{"compound": "bare Si(100), with buckled dimers (p(2×2))", "system": "O atom (bonded to C and Si, and to Si of the surface) of intact adsorbed SiMe3(OMe), coverage 0.85 per nm²", "method": "r2SCAN on r2SCAN+rVV10 geometries", "remark": "at best metastable, as a reacted form is lower", "ground-state Bader charge of O [e]": -1.48, "Q_Bader of O (final state, incl. core-hole charge) [e]": -0.89, "increase in the adsorbate's Bader electron population with the core hole (an overestimate of the charge transfer)": 0.22}
{"compound": "ZrF4 (β polymorph), (100) surface", "system": "reaction Zr* + 4 F* + 2 NH3(g) → Zr vacancy + ZrF4(NH3)2(g) at a top Zr atom (originally bonded to 6 F), cell area 1.54 nm²", "method": "r2SCAN+rVV10", "remark": "not checked against measurements", "overall ΔE per removed atom [eV]": 1.53}
{"compound": "Ir(111) surface with a 1/4 ML (2×2) oxygen overlayer in fcc hollow sites", "system": "Si atom (bonded to H and 3 C) of intact adsorbed SiHMe3, adsorbed at a surface density of 0.98 × 10¹⁴ per cm²", "method": "PBEsol ΔSCF on r2SCAN+rVV10 geometries", "remark": "its lab check passed, but had no case like this; at best metastable, as a reacted form is lower", "Fermi-referenced Si 2p3/2 XPS binding energy calibrated to a single measured peak [eV]": 100.05}
{"compound": "CoSi", "space_group": "P213", "system": "free-standing 0.42 nm diameter [111] nanowire, 10 atoms per repeat, as Co5Si5, 300 K, current along the wire", "method": "RPBE on rescaled r2SCAN geometries", "remark": "not checked against measurements; partly reconstructed from the ideal cut; a lower magnetic state may have been missed", "ballistic conductance at E − EF = -0.2 eV [G₀]": 1.37, "ballistic conductance at E − EF = -0.1 eV [G₀]": 0.948, "ballistic conductance at E − EF = +0.1 eV [G₀]": 1.28, "ballistic conductance at E − EF = +0.2 eV [G₀]": 1.94}